Simulation summary

crystal, space group, functional, volume [Å³ per atom]
Pb2TiSnO6, P4/mmm, SevenNet-l3i5+D3(BJ) (machine-learned potential), 13.0